We ran r2SCAN+rVV10 on a surface Ni atom (bonded to 4 Si, and to As of the adsorbate; 0.2 Å above the adsorbate-free surface's top heavy atom) beside intact adsorbed AsH3 on clean NiSi(010) (Pnma setting, b the shortest axis) (θ = 0.89 nm⁻²) (remark: the thin slab distorts; the surface is metastable, as it has a lower form; at best metastable, as a reacted form is lower) and found that its shortest Ni–Si bond is 2.25 angstrom, its longest Ni-Si bond distance is 2.36 angstrom and its surface–adsorbate Ni–As bond length is 2.33 angstrom.